Computed values

* titanium tantalum germanide (Ti3Ta2Ge3) (space group No. 193): DFT-r2SCAN magnetization M 0.00 Bohr magnetons per atom
* ScGa3HO5 (space group C2/m): DFT-r2SCAN mean sound velocity (Debye average) 2.87 km s⁻¹, maximum sound velocity over all directions 7.69 km s⁻¹, lowest elastic wave velocity along any direction 1.30 km s⁻¹, polycrystalline specific acoustic impedance ρv_L 21.3 MRayl, amorphous limit of the lattice thermal conductivity at 300 K from the Cahill model 0.94 W/(m K)
* CdIn2SnO6 (space group R3): DFT-HSE06 calculated energy band gap 2.67 eV
* CsRb2Hf3Ge3TaO16 (space group No. 36): r²SCANh cell volume per atom 21.0 Å³/atom
* intermetallic Mo7Re4RuAl2 (space group No. 123), (107) surface: DFT-r2SCAN workfunction 4.75 eV
* intermetallic SrZnAl3 (space group No. 107): DFT-r2SCAN shear modulus 50 GPa, elastic modulus 118 GPa
* GeRe2O6 (space group No. 136): DFT-r2SCAN magnetization M 0.00 Bohr magnetons per atom
* Ag2ZnSnTe2S2 (space group Fmm2): HSEsol (remark: without LO-TO splitting) top zone-centre optical mode 310 cm-1
* Ca2InO4H3 (space group No. 160), gap: HSE06, wavelength: 589, thickness: 500: DFT-r2SCAN calculated Kane energy at the minimum direct band gap 3.12 eV
* barium vanadium oxide (BaV2O6) (space group No. 12): DFT-HSE06 calculated energy band gap 4.46 eV
* PbBi6O12 (space group P1): DFT-r2SCAN bulk modulus 100 GPa
* molybdenum oxide (MoO3) (space group No. 173): DFT-HSE06 magnetization M 0.00 Bohr magnetons per atom
* NaTaO2 (space group P63/mmc): DFT-r2SCAN magnetization M 0.00 Bohr magnetons per atom
* ordered Hg0.5Cd0.5P2 (space group No. 7): r²SCAN+rVV10 shear modulus 31 GPa, elastic modulus 80 GPa
* calcium copper phosphide (CaCuP) (space group No. 194), (0001) surface: r²SCAN+rVV10 surface formation energy 1.39 J/m^2
* indium aluminum oxide (InAlO3) (space group No. 194), temperature: 300, grain: 20, mass of: In, mass: 69.7: Boltzmann equation in PET-MAD, on a structure that the potential relaxed and DFT didn't, with In's mass set to 69.7 average lattice thermal conductivity at 300 K for a grain size of 20 nm (BTE, machine-learning potential, atomic mass of one element changed) 10.13 W/(m K)
* Rh6VO4(PO4)5 (space group Amm2): DFT-r2SCAN ΔEf -1.73 eV/atom
* CuBO2 (space group I-42d): DFT-HSE06 calculated direct gap Eg^dir 3.10 eV
* lithium gallium hydride (Li3GaH) (space group No. 221), spin-orbit: if heavy: DFT-r2SCAN lowest principal value of ρe-ph at 300 K from r2SCAN with any correction for spin-orbit interaction 19.35 μΩ-cm, ρ_max/ρ_min over directions (r2SCAN, SOC-corrected where applicable) 1.00, ρph(77 K) from Ziman's formula (r2SCAN, with any SOC correction) 2.96 μΩ-cm, d ln ρe-ph/dT at T = 300 K (r2SCAN, SOC-corrected where applicable) 0.427 % per K, r2SCAN Drude scattering time τ of electrons at 300 K, including any SOC correction 7.2 fs, ħω_p (r2SCAN, incl. any SOC correction) 5.91 eV
* gadolinium ruthenium nitride (Gd3RuN4) (space group No. 47): DFT-r2SCAN ΔEf -1.32 eV/atom
* calcium tin nitride (CaSn2N2) (space group No. 166), temperature: 600, bands: hse06, carriers: holes, doping: 19: strained cells' levels (r²SCAN, without spin-orbit coupling) deformation potential constant for holes 2.7 eV
* Rb2Si4O9 (space group P-1), temperature: 300: Boltzmann equation in PET-MAD, on a structure that the potential relaxed and DFT didn't mean LTC at 300 K (phonon Boltzmann equation, machine-learned force field) 1.29 W/(m K), maximum directional lattice thermal conductivity κ_lat at T = 300 K (BTE with MLIP force constants) 1.92 W/(m K), Boltzmann-transport lattice thermal conductivity κl along the poorest-conducting direction at 300 K from a machine-learned force field 0.57 W/(m K), lattice thermal conductivity anisotropy ratio κ_max/κ_min at 300 K (BTE, machine-learned potential) 3.39, orientation-averaged phonon thermal conductivity at 300 K excluding phonon-isotope scattering (BTE with MLIP force constants) 1.29 W/(m K), average phonon broadening relative to mode frequency at 300 K from the BTE with a machine-learning force field 6.47 %
* calcium silver antimonide (CaAg4Sb2) (space group No. 166): DFT-r2SCAN bulk modulus 59 GPa
* CsKCl (space group R3m): DFT-PBEsol ρ(300 K) 21.5 μΩ-cm
* SrCs2SiSe4 (space group No. 14): DFT-HSE06 calculated direct gap Eg^dir 3.68 eV, calculated fundamental gap including spin–orbit effects 3.63 eV
* Al6Pb4O12Te (space group No. 217): DFT-r2SCAN cell volume per atom 18.1 Å³/atom
* intermetallic Y2Co2Al (space group No. 71): DFT-r2SCAN ΔEf -0.27 eV/atom
* TaIr2B2 (space group Cc): DFT-r2SCAN cell volume per atom 11.5 Å³/atom
* W2Si3As3S4 (space group No. 174), (10-13) surface: r²SCAN+D4 (remark: may be polar) surface formation energy 0.94 J/m^2
* lanthanum silver titanium oxide (LaAgTi2O6) (space group No. 155): DFT-r2SCAN cell volume per atom 11.7 Å³/atom
* PoSe3 (space group P-3m1): optB86b-vdW calculated energy band gap 0.07 eV
* ordered Sn0.75Ge0.25Te (space group No. 160), temperature: 600, bands: hse06, carriers: electrons, doping: 19: AMSET without the carriers' screening of phonons (r²SCAN's bands fitted to HSE06's, with spin-orbit coupling) Fröhlich scattering rate for electrons in the pristine material at 600 K 40.9 per ps, AMSET thermopower at n = 10¹⁹ cm⁻³ and T = 600 K -299 μV/K